DFT results

HSE06-D3(BJ) on r2SCAN+rVV10 geometries gives a bilayer of α-In2Se3 (fourfold side down) on α-In2Se3 (fourfold side up) midway between AcBbA BcCaB and AcBbA CaAbC stacking (sites lettered from the bottom, anions in capitals) (remark: not checked against measurements; a layer's own planes slip at some shifts, so it may keep its form only by symmetry; sensitive to the layer spacing, which this method didn't relax) a stacking energy relative to AcBbA BcCaB of 30.57 meV per unit cell.